- W5AlN6 in P3m1, neutral W-on-Al antisite, 48-atom cell, from the pure elements: GAM (remark: doubtful: it includes the strain energy of another functional's geometry) formation energy 2.17 eV
- HfCu2S3 in P21/m: HISS calculated smallest direct gap 1.845 eV
- wolframite-type VInO4, Be_In, site fraction 1/4: MS-PBEl (remark: doubtful: it includes the strain energy of another functional's geometry) substitution energy -0.21 eV
- V3S2 in I4/mmm, 2D sheet, layer count 1: rev-vdW-DF2 (remark: doubtful: it includes the strain energy of another functional's geometry) formation energy -0.77 eV per atom